Computed values

| Crystal | Space group | Case | Functional | Remark | Result |
|---|---|---|---|---|---|
| rearranged form of bare monoclinic HfO2(001), then modified (added HCl: 5.7 per nm²) | - | recoil ejection of HfCl2 from the surface, kick along the outward normal to the group HfCl2 as a whole with ligands that it shared with its neighbours, which has 5 Hf-O and 1 Cl-Hf bonds to the surface and whose Hf lies 2.20 Å below the highest atom, 1.06 nm² cell at 0 K | r2SCAN molecular dynamics | not checked against measurements; may be off, as the trajectory didn't conserve energy well; it passes close to another atom; the threshold for a recoil of one of its atoms alone could be quite different | threshold energy for recoil ejection of Hf in the form of HfCl2(OH)2 10.5 eV |
| non-crystalline In–Ga–Zn oxide with [In]:[Ga]:[Zn] = 1:4:1 | - | O atom (bonded to 3 In and 1 Ga; 2.66 Å from the defect) at interstitial H (charge -1; as H on metal; nearest metals Ga at 1.6 Å, Ga at 1.6 Å, Ga at 2.5 Å, Ga at 3.1 Å and Ga at 3.3 Å) | r2SCAN | such values missed their lab check; a learned potential made the glass; usually not the lowest form at this charge; includes a lasting rearrangement of the glass | ¹⁷O quadrupole coupling constant (C_Q) 2.06 MHz; quadrupolar asymmetry parameter η_Q 0.48 |
| bare Nb(110) substrate | - | ordered monolayer of the carboxylic acid C11H5F17O2 (R-COOH → RCOO* + ½ H2, R = 1H,1H,2H,2H-perfluorodecyl), 2.61 molecules per nm², 1 per cell | r2SCAN+rVV10 on rev-vdW-DF2 geometries | not checked against measurements; a carboxylate has bent over, and binds through its carbon too | energy of reaction per attached molecule starting from the unfunctionalised substrate and the gas (negative if downhill) -4.25 eV |
| indium gallium zinc oxide | P2/m | V_Ga-Zn_Ga pair, with its cations ordered, net spin 3 μB at charge +1 and 2 μB at charge 0, in a metastable form at charge +1 | HISS | the same atoms are lower as another defect; this method missed its lab check | (+/0) defect level above the top of the valence band 0.93 eV; (+/0) defect level below the bottom of the conduction band 3.11 eV |